{"compound": "SrSnVO5", "space_group": "C2/c", "method": "r2SCAN+U", "remark": "elastically unstable", "elastic modulus c44 [GPa]": 7.3, "elastic modulus c55 [GPa]": 64.3, "elastic modulus c66 [GPa]": 29.0, "elastic modulus c15 [GPa]": 38.3, "elastic modulus c25 [GPa]": 5.4, "elastic modulus c35 [GPa]": -12.1}
{"compound": "HfMn6Ga6", "space_group": "Imm2, No. 44", "method": "DFT (r2SCAN)", "elastic modulus c11 [GPa]": 245, "elastic modulus c12 [GPa]": 45.4, "elastic modulus c13 [GPa]": 41.8, "elastic modulus c22 [GPa]": 181, "elastic modulus c23 [GPa]": 42.8, "elastic modulus c33 [GPa]": 162}
{"compound": "Ca2AuGa3Al4", "space_group": "P-4m2, No. 115", "method": "DFT (r2SCAN)", "elastic modulus c11 [GPa]": 101, "elastic modulus c12 [GPa]": 55.2, "elastic modulus c13 [GPa]": 42.1, "elastic modulus c33 [GPa]": 152, "elastic modulus c44 [GPa]": 37.8, "elastic modulus c66 [GPa]": 33.3}
{"compound": "Sr3Ca2YTe6", "space_group": "C2/m, No. 12", "method": "r2SCAN+rVV10", "elastic modulus c44 [GPa]": 45.2, "elastic modulus c55 [GPa]": 22.7, "elastic modulus c66 [GPa]": 19.7, "elastic modulus c15 [GPa]": 11.1, "elastic modulus c25 [GPa]": -6.5, "elastic modulus c35 [GPa]": -5.4}
{"compound": "Ag3Ni3TeO8", "space_group": "C2/m, No. 12", "method": "r2SCAN+U", "elastic modulus c46 [GPa]": 0.9}
{"compound": "YRuSn", "space_group": "P4/nmm", "method": "DFT (r2SCAN)", "elastic modulus c11 [GPa]": 169, "elastic modulus c12 [GPa]": 68.9, "elastic modulus c13 [GPa]": 45.2, "elastic modulus c33 [GPa]": 150, "elastic modulus c44 [GPa]": 21.4, "elastic modulus c66 [GPa]": 85.1}
{"compound": "RuSi4P4", "space_group": "P1, No. 1", "method": "DFT (r2SCAN)", "elastic modulus c45 [GPa]": 12.1, "elastic modulus c46 [GPa]": -15.4, "elastic modulus c56 [GPa]": -3.5}
{"compound": "NiV3O8", "space_group": "C2, No. 5", "method": "r2SCAN+U", "elastic modulus c11 [GPa]": 23.1, "elastic modulus c12 [GPa]": -0.6, "elastic modulus c13 [GPa]": -5.9, "elastic modulus c22 [GPa]": 8.9, "elastic modulus c23 [GPa]": -3.7, "elastic modulus c33 [GPa]": 9.3}
{"compound": "YScGe2O7", "space_group": "C2", "method": "DFT (r2SCAN)", "elastic modulus c44 [GPa]": 42.6, "elastic modulus c55 [GPa]": 74.1, "elastic modulus c66 [GPa]": 51.4, "elastic modulus c15 [GPa]": -4.7, "elastic modulus c25 [GPa]": 38.5, "elastic modulus c35 [GPa]": 18.3}
{"compound": "LaCoIn2", "space_group": "Cmcm, No. 63", "method": "DFT (r2SCAN)", "elastic modulus c44 [GPa]": 47.8, "elastic modulus c55 [GPa]": 56.2, "elastic modulus c66 [GPa]": 25.6}
{"compound": "Cs2Sb4O11", "space_group": "C2/m, No. 12", "method": "DFT (r2SCAN)", "elastic modulus c44 [GPa]": 36.7, "elastic modulus c55 [GPa]": 48.2, "elastic modulus c66 [GPa]": 41.4, "elastic modulus c15 [GPa]": 30.4, "elastic modulus c25 [GPa]": 2.9, "elastic modulus c35 [GPa]": 2.6}
{"compound": "LaZnAl2Si", "space_group": "I4mm, No. 107", "method": "DFT (r2SCAN)", "elastic modulus c11 [GPa]": 121, "elastic modulus c12 [GPa]": 60.8, "elastic modulus c13 [GPa]": 68.4, "elastic modulus c33 [GPa]": 127, "elastic modulus c44 [GPa]": 57.5, "elastic modulus c66 [GPa]": 58.0}
{"compound": "Cu3Co4ZrO12", "space_group": "Im-3, No. 204", "method": "r2SCAN+U", "elastic modulus c11 [GPa]": 426, "elastic modulus c12 [GPa]": 159, "elastic modulus c44 [GPa]": 118}
{"compound": "MnRh2Zn6", "space_group": "C2/m, No. 12", "method": "DFT (r2SCAN)", "elastic modulus c46 [GPa]": 0.0}
{"compound": "Zr2NiSiP", "space_group": "P6_3/mmc, No. 194", "method": "DFT (r2SCAN)", "elastic modulus c11 [GPa]": 269, "elastic modulus c12 [GPa]": 109, "elastic modulus c13 [GPa]": 119, "elastic modulus c33 [GPa]": 179, "elastic modulus c44 [GPa]": 104}
{"compound": "Zn2CoTa2O8", "space_group": "C2/c, No. 15", "method": "r2SCAN+U", "elastic modulus c44 [GPa]": 72.6, "elastic modulus c55 [GPa]": 48.6, "elastic modulus c66 [GPa]": 31.3, "elastic modulus c15 [GPa]": -3.2, "elastic modulus c25 [GPa]": -0.3, "elastic modulus c35 [GPa]": -0.6}